Calculations on substitutional Tl on the Si site at the (4,2) single Shockley stacking fault on the (0001) plane in hexagonal carborundum (P6_3mc) (6H, Zhdanov sequence towards the Si face, q = -1) with r²SCAN yield a Q_Bader(Tl), site nearest the fault plane of 0.80 e, a shortest interatomic distance from Tl at the site adjacent to the fault plane (closest site) of 2.162 Å, a Bader charge on Tl in the bulk-like region far from the fault of 0.79 e and a Tl nearest-neighbour distance far from the fault plane of 2.165 Å. With r²SCAN, we obtain for an extra Tl atom in hydrogenated amorphous silicon nitride (SiN:H) with 20% H (charge +1, mean over cells' lowest sites) (remark: the glass is a bond-switching model; the guest binds to a flaw of the glass in some cells) a Bader partial charge of thallium of 0.71 e and a total spin moment of the cell of 0 Bohr magnetons. With r²SCAN, we obtain for interstitially incorporated Tl in amorphous Si3N4 (charge +3 e, most stable site in each amorphous cell, cell-averaged) (remark: a learned potential made the glass; charge or spin leaves the guest in some cells; the guest binds to a flaw of the glass in some cells) a Bader partial charge of thallium of 1.15 e and a total spin moment of the cell of 0 Bohr magnetons. Calculations on interstitial Tl in organosilicate glass (SiCOH) with a CH3/Si ratio of 2/3 (charge +1 e, most stable site in each amorphous cell, cell-averaged) with r²SCAN (remark: the glass is a bond-switching model) yield a Bader partial charge of thallium of 0.87 e and a total spin moment of the cell of 0 Bohr magnetons. With r²SCAN, we obtain for Tl replacing B at the coherent twin interface with (111) twin plane in cubic boron nitride (F-43m) (rotation twin, q = 0) a Q_Bader(Tl), site nearest the fault plane of 1.35 e, a shortest interatomic distance from Tl at the site adjacent to the fault plane (closest site) of 1.95 Å, a Bader charge on Tl in the bulk-like region far from the fault of 1.35 e, a Tl nearest-neighbour distance far from the fault plane of 1.956 Å and a relaxation volume at a bulk-like site far from the fault plane of 18.1 Å3.